At the WC level, a (100)-oriented slab of Mg-Pb compound MgPb (thickness ≈ 11 Å, indices referred to the ordered cell, Zn substituted for the outermost Mg) shows a density of states within about 0.2 eV of the Fermi level of 0.415 states/eV per atom.

At the r²SCAN level, NiFe (C2/m) shows a density of states within about 0.2 eV of the Fermi level of 0.690 states/eV per atom, a mean Fermi velocity of 3.775 10⁵ m/s, a spin polarisation near the Fermi level of -61.81 % and a largest spin moment on one atom of 2.863 μB. When Fe0.5Ni0.5 (alloy, Fm-3m) is measured, the ordered moment is 2.54 μB (single crystal, for Fe, 300 K, disordered, neutron scattering).